Calculated properties

monoclinic Cr3Se4 (space group #12) by RPBE -> near-Fermi-level density of states (DOS, window half-width ≈ 0.2 eV) 0.290 states/eV per atom, spin polarization near E_F 99.61 %, maximum local spin moment 3.463 μB; vs expt.: ordered moment = 4 μB (for Cr, 4.2 K, Cr I site)